First-principles data

Crystal	Symmetry	Method	Result	measured
Ca₂ZnCdO₄	P4̄2m	DFT-PBE	density 4.177 g/cm³; mean distance to the nearest neighbour 2.113 Å; lattice constant a 5.190 Å; lattice constant c 4.751 Å; mean distance from Cd to its 4 nearest neighbours 2.232 Å; mean distance from Ca to its 4 nearest neighbours 2.245 Å	-
HfZr₂TiO₈	I4̄	DFT-r2SCAN	density 6.758 g/cm³; mean distance to the nearest neighbour 1.973 Å; lattice constant a 5.028 Å; lattice constant c 10.44 Å; mean distance from Zr to its 4 nearest neighbours 2.126 Å; mean distance from Ti to its 4 nearest neighbours 1.856 Å	-
Pb₄FeRuTa₂O₁₂	I4/mmm	DFT-PBEsol	density 10.04 g/cm³; mean distance to the nearest neighbour 2.114 Å; lattice constant a 5.631 Å; lattice constant c 16.06 Å; mean distance from Fe to its 6 nearest neighbours 2.017 Å; mean distance from Ru to its 6 nearest neighbours 2.002 Å	-
Pb₂SbAs₃O₁₂	P312	DFT-PBEsol	density 6.636 g/cm³; mean distance to the nearest neighbour 1.946 Å; lattice constant a 5.029 Å; lattice constant c 10.89 Å; mean distance from As to its 6 nearest neighbours 1.870 Å; mean distance from Sb to its 6 nearest neighbours 1.978 Å	-
Cd₂H₃F	Pn3̄m	DFT-r2SCAN	density 5.850 g/cm³; mean distance to the nearest neighbour 2.249 Å; lattice constant a 5.194 Å; mean distance from F to its 4 nearest neighbours 2.249 Å; mean distance from H to its 4 nearest neighbours 2.249 Å	-
Ta₂Se₅	C2/m	PBE+D3(BJ)	density 8.354 g/cm³; mean distance to the nearest neighbour 2.532 Å; lattice constant b 3.482 Å; lattice constant c 5.932 Å; β of the conventional cell 109.6 °; mean distance from Se to its 2 nearest neighbours 2.560 Å	-
FeNiPt₂	P4/mmm	DFT-PBEsol	density 15.91 g/cm³; mean distance to the nearest neighbour 2.631 Å; mean distance from Ni to its 12 nearest neighbours 2.652 Å; mean distance from Pt to its 12 nearest neighbours 2.652 Å	density 15.39 g/cm³ (ferronickelplatinum, calculated from X-ray cell)
Al₂GaP₃	Cmc2₁	DFT-PBE	density 2.870 g/cm³; mean distance to the nearest neighbour 2.381 Å; lattice constant a 11.66 Å; lattice constant b 6.729 Å; lattice constant c 6.389 Å; mean distance from Ga to its 4 nearest neighbours 2.388 Å	-
Sr2Sb2BiP	Imma	DFT-r2SCAN	density 5.552 g/cm³; mean distance to the nearest neighbour 2.822 Å; lattice constant a 6.524 Å; lattice constant b 6.555 Å; lattice constant c 18.43 Å; mean distance from P to its nearest neighbour 2.447 Å	-
NbGe2	P6222	DFT-PBE	density 8.011 g/cm³; mean distance to the nearest neighbour 2.691 Å; lattice constant a 5.003 Å; lattice constant c 6.832 Å; mean distance from Nb to its 10 nearest neighbours 2.814 Å	density 8.2 g/cm³ (CrSi2 type, x-ray density), a = 4.96, c = 6.77 Å (hexagonal)
KLiTaNbO₆	R3	DFT-PBE	density 5.350 g/cm³; mean distance to the nearest neighbour 2.009 Å; lattice constant a 5.628 Å; lattice constant c 14.12 Å; mean distance from Nb to its 3 nearest neighbours 1.918 Å; mean distance from Ta to its 3 nearest neighbours 1.899 Å	-
LiMgOs₂O₆	R32	DFT-PBE	density 8.048 g/cm³; mean distance to the nearest neighbour 1.959 Å; lattice constant a 5.261 Å; lattice constant c 13.11 Å; mean distance from Li to its 3 nearest neighbours 1.965 Å; mean distance from Mg to its 3 nearest neighbours 1.948 Å	-
ZrHfBr₅Cl	Cm	rev-vdW-DF2	density 4.968 g/cm³; mean distance to the nearest neighbour 2.618 Å; lattice constant a 6.613 Å; lattice constant b 11.65 Å; lattice constant c 6.116 Å; β of the conventional cell 90.31 °	-
Ga₄TeSe₂S	Cm	r2SCAN+D3(BJ)	density 4.902 g/cm³; mean distance to the nearest neighbour 2.437 Å; lattice constant a 16.32 Å; lattice constant b 3.803 Å; lattice constant c 6.551 Å; β of the conventional cell 96.43 °	-
La₂LuScO₆	P3m1	DFT-PBEsol	density 7.132 g/cm³; mean distance to the nearest neighbour 2.217 Å; lattice constant a 3.707 Å; lattice constant c 11.62 Å; mean distance from Lu to its 4 nearest neighbours 2.149 Å; mean distance from Sc to its 4 nearest neighbours 2.116 Å	-
Na₁₀In₂Se₃S₅	P1	DFT-PBEsol	density 2.954 g/cm³; mean distance to the nearest neighbour 2.646 Å; lattice constant a 6.784 Å; lattice constant b 7.917 Å; lattice constant c 8.968 Å; mean distance from S to its 6 nearest neighbours 2.778 Å	-
Mo₃WGe₄Si₄	I4mm	DFT-PBEsol	density 8.606 g/cm³; mean distance to the nearest neighbour 2.615 Å; lattice constant a 4.593 Å; lattice constant c 16.00 Å; mean distance from W to its 10 nearest neighbours 2.654 Å; mean distance from Mo to its 10 nearest neighbours 2.652 Å	-
Sn3PbGe4Si4	Cm	DFT-r2SCAN	density 5.167 g/cm³; mean distance to the nearest neighbour 2.473 Å; lattice constant a 13.82 Å; lattice constant b 4.179 Å; lattice constant c 11.89 Å; β of the conventional cell 115.3 °	-
CoRu₃Si₈	Pm3̄m	DFT-PBEsol	density 5.706 g/cm³; mean distance to the nearest neighbour 2.321 Å; lattice constant a 5.548 Å; mean distance from Co to its 8 nearest neighbours 2.279 Å; mean distance from Ru to its 8 nearest neighbours 2.446 Å	-
Bi₄Te₃SSe₂	Pm	PBE+D3(BJ)	density 7.714 g/cm³; mean distance to the nearest neighbour 2.915 Å; lattice constant a 7.351 Å; lattice constant b 4.243 Å; lattice constant c 10.03 Å; β of the conventional cell 104.3 °	-
IrPt2Pd2Ni3Si4	Pm	DFT-PBE	density 11.20 g/cm³; mean distance to the nearest neighbour 2.349 Å; lattice constant a 5.991 Å; lattice constant b 3.741 Å; lattice constant c 7.170 Å; β of the conventional cell 90.89 °	-
Cd₃Ag₃In₂	Fmmm	DFT-r2SCAN	density 9.167 g/cm³; mean distance to the nearest neighbour 3.038 Å; lattice constant a 8.498 Å; lattice constant b 8.687 Å; lattice constant c 8.740 Å; mean distance from Ag to its 12 nearest neighbours 3.055 Å	-
Lu₃Sc₅Te	P6̄2m	DFT-r2SCAN	density 6.247 g/cm³; mean distance to the nearest neighbour 3.105 Å; lattice constant a 8.617 Å; lattice constant c 3.627 Å; mean distance from Lu to its 11 nearest neighbours 3.366 Å; mean distance from Sc to its 11 nearest neighbours 3.312 Å	-
HfZr7C3N5	Cm	DFT-r2SCAN	density 7.743 g/cm³; mean distance to the nearest neighbour 2.287 Å; lattice constant a 11.33 Å; lattice constant b 6.545 Å; lattice constant c 5.662 Å; β of the conventional cell 109.5 °	-